## tetragonal In₄BiSb₃ [No. 107]
r2SCAN results
remark: doubtful: it relaxed to a cell whose proportions differ from the given one's by over 8%
density of states within about 0.4 eV of the Fermi energy: 0.330 states/eV per atom
formation energy referenced to the P4/nmm phases of InBi and InSb: 1.018 meV per atom